Calculated properties

Na2Se (P63/mmc, #194)
functional: diffusion Monte Carlo on cohesion (with LDA's fixed nodes, against r²SCAN)
correction by diffusion Monte Carlo to the cohesive energy: 0.05 eV per atom

HfRhZn (Pnma, #62)
functional: r²SCAN
energy of formation: -0.7 eV per atom